First-principles data

[HISS] C dangling bond (backed by three Si, a C adatom over a second-layer C) with P in place of the C near the interface of SiO2 on the polar faces of 4H-SiC, 0.4 Å from interface 1 on the amorphous SiO2 side, Si-face (0001) 4H-SiC/SiO2 interface (remark: one site in one model; shallow levels aren't counted): stable charge state at the VBM of 4H-SiC = 2 e, lowest-formation-energy charge state at the 4H-SiC conduction band minimum = 0.00 e